Simulation summary

- CrNb₂Te₄ [C2/m, #12]: r²SCAN field gradient Vzz (Cr) -3.88 ×10²¹ V/m², field gradient's asymmetry (Cr) 0.28, quadrupole coupling size (Cr) 14.1 MHz, highest NQR line (Cr) 7.12 MHz, field gradient Vzz (Nb) -3.22 ×10²¹ V/m², field gradient's asymmetry (Nb) 0.19